DFT results

Within GGA-PBEsol, VTaO$_5$ in P2/m, monoclinic (remark: doubtful: it relaxed to a cell whose proportions differ from the given one's by over 8%) is found to have an E$_{form}$ of -2.53 eV atom⁻¹.